Computed values

crystal; system; theory; remark; Hf 4f7/2 binding energy (referenced to the vacuum level of the adsorbate-free surface, calibrated to one measured line) [eV]
OH-terminated m-HfO2(-111) (terminal OH: 2.3 nm⁻², bridging OH: 2.3 nm⁻²); "surface Hf atom (bonded to 6 O, and to C of the adsorbate; 1.6 Å below the adsorbate-free surface's top heavy atom) beside the adsorbed product of the step Ni(CO)4 → Ni(CO)3* + CO, surface coverage 0.76 nm⁻²"; r2SCAN ΔSCF on r2SCAN+rVV10 geometries; "its lab check passed, but had no case like this; its calibration, in a metal, may not carry over; the product may have lower forms; less sure, as electrons probably drifted into a level that the hole pulls down; less sure for a transition metal in a compound"; 21.47